Simulation summary

According to r2SCAN meta-GGA, AgHgSc2Au4Si4 (Imm2) has a mean distance from Ag to its 14 nearest neighbours of 3.150 Å.